Simulation summary

## LaRh₆Si₃Sb (space group P6̄m2)
r²SCAN results
abs. cross section per particle volume (small sphere in water, 400–700 nm): 14 μm²/μm³
abs. cross section per particle volume (small sphere in water, 700–1350 nm): 4.3 μm²/μm³

## LaPd₂Zn₅ (space group Immm)
r²SCAN results
abs. cross section per particle volume (small sphere in water, 400–700 nm): 24 μm²/μm³
abs. cross section per particle volume (small sphere in water, 700–1350 nm): 2.7 μm²/μm³

## La₃CO₂ (space group Fddd)
r²SCAN results
abs. cross section per particle volume (small sphere in water, 400–700 nm): 18 μm²/μm³
abs. cross section per particle volume (small sphere in water, 700–1350 nm): 22 μm²/μm³

## Yb₂Pd₆In₁₃ (space group C2/m)
r²SCAN results
abs. cross section per particle volume (small sphere in water, 400–700 nm): 15 μm²/μm³
abs. cross section per particle volume (small sphere in water, 700–1350 nm): 3.7 μm²/μm³